DFT results

gas-phase dissociative ionization e⁻ + InCl(OMe) → InCl + OCH3⁺ (rearranged) + 2 e⁻ by ωB97M-V//ωB97X-D3(BJ) (remark: not checked against measurements) -> 0 K thermochemical limit for the reaction 8.15 eV
the gas-phase dissociative ionization e⁻ + YCl3(AsH3) → YCl3 + AsH3⁺ + 2 e⁻ by PBE0-D3(BJ)//ωB97X-D3(BJ) (remark: not checked against measurements) -> 0 K thermochemical limit for the reaction 10.45 eV
dissociative electron attachment to gas-phase SiI<sub>4</sub> yielding I⁻ and SiI<sub>3</sub> by PBE0-D3(BJ)//ωB97X-D3(BJ) (remark: not checked against measurements) -> 0 K thermochemical limit for the reaction -0.19 eV
gas-phase dissociative electron attachment e⁻ + SiMeBr2 → SiBr2⁻ + CH3 by ωB97M-V//ωB97X-D3(BJ) (remark: not checked against measurements) -> 0 K thermochemical limit for the reaction 0.60 eV